Ni6GeTe2 (I4mm), (100) surface, 7.4 Å film by DFT-HSE06 → work function 4.62 eV
MoTe2, tantalum incorporated on the molybdenum sublattice (TaMo) in a sheet, 1 out of 12 by rev-vdW-DF2 → work function 5.03 eV
orthorhombic Nb11W (001) (Immm, no. 71), 9.8 Å thick layer by DFT-PBEsol → work function 3.70 eV
monoclinic NbMo4SSe9 (Cm, no. 8), 2D form, 2 ML by HSE06+D3(BJ) (remark: doubtful) → work function 5.79 eV
rhombohedral AuSb (11-20) (R-3m, no. 166), 4.1 Å thick layer by MVS → work function 4.65 eV
L12 Fe3Ga (311), 4.3 Å thick layer by r²SCAN+rVV10 → work function 4.62 eV
tetragonal Hf5Pd3 (110) (P4/mmm, no. 123), 6.9 Å thick layer by MVS → work function 3.85 eV
orthorhombic HfPd6Zn5 (010) (Cmmm, no. 65), 18.1 Å thick layer by DFT-HSE06 → work function 4.21 eV
Ti2GaN, slab model of the (11-20) surface, thickness: approx. 9 Å, indexing: ordered cell, substitution: Zr for outermost Ti by HSEsol (remark: doubtful: this k-mesh is coarse for a metal) → work function 3.26 eV
MnNi2Ga3 (P4/mmm), (110) surface, 5.8 Å film by DFT-HSE06 → work function 4.59 eV
orthorhombic ScZr2Bi (010) (Cmcm, no. 63), 10.4 Å thick layer by DFT-PBEsol → work function 3.09 eV
orthorhombic RuPdGeSi (100) (Pmn21, no. 31), 9.4 Å thick layer by HSE12 → work function 4.70 eV